{"formula": "Pt3Si", "sg": "C2/m", "xc": "r2SCAN", "average interband ε₂ between 800 and 2500 nm": 39}
{"formula": "C11H11ClN2O3", "sg": "P-1, No. 2", "xc": "r2SCAN+rVV10", "splitting of the top two valence bands [eV]": 0.00}
{"formula": "C11H8BrN3O3", "sg": "P21, No. 4", "xc": "r2SCAN+rVV10", "electron density-of-states effective mass [m0]": 25, "effective conduction band density of states (300 K) [cm⁻³]": 3.1e+21, "energy difference between the first and second conduction bands [eV]": 0.00, "hole effective mass [m0]": 17, "DOS effective mass m*_DOS (holes) [m0]": 14, "effective density of states in the valence band at 300 K [cm⁻³]": 1.3e+21}
{"formula": "Nb2O5", "sg": "P21/m", "xc": "r2SCAN+rVV10", "number of 4d electrons per niobium atom in filled states": 2.5, "centre of gravity of the occupied Nb 4d states with respect to the top of the valence band [eV]": -3.35, "number of 2p electrons per oxygen atom in filled states": 4.8, "centre of gravity of the occupied O 2p states with respect to the top of the valence band [eV]": -2.18}
{"formula": "AgBaSnTe3", "sg": "P21/m, No. 11", "xc": "r2SCAN+rVV10", "EFG tensor eigenvalue V_zz for Sn [×10²¹ V/m²]": -6.17, "EFG asymmetry parameter η at the Sn site": 0.16}
{"formula": "CrIr2Rh", "sg": "Amm2, No. 38", "xc": "r2SCAN", "number of 3d electrons per chromium atom in filled states": 5.0, "E_F-referenced center of mass of the occupied Cr 3d partial DOS [eV]": -2.49, "number of 4d electrons per rhodium atom in filled states": 8.2, "E_F-referenced center of mass of the occupied Rh 4d partial DOS [eV]": -3.41, "number of 5d electrons per iridium atom in filled states": 7.8, "E_F-referenced center of mass of the occupied Ir 5d partial DOS [eV]": -3.83}
{"formula": "Li2GaAlTe4", "sg": "I-4", "xc": "r2SCAN+rVV10 shifted to the HSE06 gap", "theoretical energy difference ΔE (absorption onset minus band gap) [eV]": 0.50, "direct optical absorption onset E_onset at 10 μm⁻¹ [eV]": 3.11, "direct optical absorption coefficient α at λ = 589 nm [per μm]": 0.00, "maximum theoretical PV efficiency for a 0.5-micrometer-thick absorber (direct absorption only) [%]": 3.9}
{"formula": "GaLiMg2", "sg": "Fm-3m, No. 225", "xc": "r2SCAN", "reflectivity (450 nm) [%]": 79, "reflectivity (550 nm) [%]": 76, "reflectivity (633 nm) [%]": 69, "reflectivity (650 nm) [%]": 68}